First-principles data

Si(100)-(2×1), with one H on each dimer atom, etch step (*Si)2(*SiH)SiF + HCl(g) → (*Si)(*SiH)SiClF + *SiH (HCl breaking the Si-Si back bond), 1.18 nm² cell / r²SCAN+rVV10 / silicon-chlorine distance in the transition-state geometry, for the bond that forms 2.83 Å / silicon-hydrogen distance in the transition-state geometry, for the bond that forms 1.70 Å / interatomic Cl-H distance in the activated complex (bond cleaved by the reaction) 1.83 Å / Si–Si distance at the saddle point, bond broken by the reaction 2.73 Å / lower bound on the magnitude of the transition-state imaginary frequency 433 cm⁻¹